Computed values

CsRbLiRhBr6 [P3m1], +3% biaxial strain in the (11-20) plane by GGA-PBEsol → strain energy per atom 3.894 meV per atom, mean in-plane stress σ_∥ (positive = tensile) 0.644 GPa
AlPS4 [I-4], +1.5% biaxial strain in the (001) plane, other dimensions held by DFT-LDA → strain energy per atom 1.685 meV per atom, mean in-plane stress σ_∥ (positive = tensile) 0.824 GPa
ZnCd4S2Se3 [R3m], +2% biaxial strain in the (0001) plane, other dimensions held by r2SCAN+rVV10 → strain energy per atom 7.907 meV per atom, mean in-plane stress σ_∥ (positive = tensile) 2.353 GPa
Cd3Zn2Se3STe [Cm], -1% uniaxial strain along [010] by Stillinger-Weber (force field) → strain energy per atom 0.713 meV per atom, uniaxial tensile stress (negative in compression) -0.869 GPa
Rb2CaCl2I2 [I4/mmm], +1% biaxial strain in the (001) plane by r²SCAN → strain energy per atom 1.150 meV per atom, mean in-plane stress σ_∥ (positive = tensile) 0.468 GPa
silver aluminum selenide (AgAlSe2) [P3m1], -0.5% biaxial strain in the (0001) plane by OFR2 → strain energy per atom 0.483 meV per atom, mean in-plane stress σ_∥ (positive = tensile) -0.648 GPa
HgZn3SeTe3 [Pmm2], +1.12% shear strain between [100] and [010] by SevenNet-l3i5 (machine-learned potential) → strain energy per atom 0.121 meV per atom, shear stress τ 0.116 GPa
Sn2Ge5C [Cmm2], -0.8% biaxial strain in the (100) plane by GFN1-xTB (tight binding) → strain energy per atom 0.993 meV per atom, mean in-plane stress σ_∥ (positive = tensile) -0.888 GPa
K2Li2SeTe [P4mm], +2.4% uniaxial strain along [110], other dimensions held by GGA-PBEsol → strain energy per atom 1.947 meV per atom, uniaxial tensile stress (negative in compression) 1.032 GPa
HfZr2N [C2], +0.5% uniaxial strain along [100] by MACE-MPA-0 (machine-learned potential) → strain energy per atom 0.228 meV per atom, uniaxial tensile stress (negative in compression) 0.818 GPa
Cu3Au-type MnPt3, -1% biaxial strain in the (111) plane by MACE-MPA-0 (machine-learned potential) → strain energy per atom 4.221 meV per atom, mean in-plane stress σ_∥ (positive = tensile) -4.606 GPa
copper tin telluride (Cu2SnTe3) [Imm2], +1% biaxial strain in the (010) plane by PET-OMAD-S (machine-learned potential) → strain energy per atom 1.540 meV per atom, mean in-plane stress σ_∥ (positive = tensile) 0.863 GPa